1. cubic La₂Sn₂O₇(100) slab in Fd3̄m, cubic: r²SCAN+rVV10 semilocal ionisation energy 4.77 eV, semilocal electron affinity 1.21 eV
2. monoclinic BiIrO₄ in P2₁/c, monoclinic: r²SCAN formation energy -1.01 eV per atom
3. tetragonal Hg₂SnSiP₄ in I4̄, tetragonal: r²SCAN+rVV10 shear modulus 37 GPa, Young's modulus 96 GPa
4. orthorhombic Sc₃Ge₄ in Cmcm, orthorhombic: revTPSS formation energy -0.83 eV per atom
5. orthorhombic InSe in Pnnm, orthorhombic: r²SCAN (remark: no self-trapped carrier was found) hole self-trapping energy 0.00 eV
6. K2Cu2SnTe4 in Fmm2: r²SCAN+rVV10 density 5.33 g/cm³, energy above competing phases 21 meV/atom, cohesive energy 3.18 eV/atom
7. cubic TaNb₃ in Fm3̄m, cubic: r²SCAN shear modulus 37 GPa, Young's modulus 105 GPa
8. Zr2F in P42/mnm, no spin: r²SCAN volume 17.5 Å³ per atom
9. tetragonal MgZrN₂(100) slab in I4₁/amd, tetragonal: r²SCAN+rVV10 surface energy 1.52 J/m²
10. rhombohedral Sr₄ZrO₆ in R3̄c, rhombohedral: r²SCAN density 5.15 g/cm³, energy above competing phases 66 meV/atom, cohesive energy 5.91 eV/atom
11. monoclinic TaNi₂Se₃(101̄) slab in P2₁/m, monoclinic: r²SCAN+rVV10 surface energy 0.19 J/m²
12. cinnabar-type HgSe: r²SCAN+rVV10 magnetic moment 0.00 μB per atom
13. orthorhombic Zr₂Ni₂Pb(010) slab in Cmmm, orthorhombic, sites: 1: RPA, on RPBE's structures adsorption energy of Cl in the RPA -2.31 eV, adsorption energy of OH in the RPA -1.81 eV, adsorption energy of Cl less that of OH in the RPA -0.50 eV
14. monoclinic Ag₈Hg₄CoGe₃O₁₆ in C2, monoclinic: r²SCAN largest atomic moment 2.85 μB, magnetisation 0.00 T, lead of parallel spins over the best other order -20 meV per magnetic atom
15. Zn2GaO2N in Cmc21: HSE calculated least direct gap 2.66 eV, calculated band gap with spin-orbit coupling 2.65 eV
16. orthorhombic CaBi₂O(BO₃)₂ in Pnma, orthorhombic: HSE calculated band gap 4.52 eV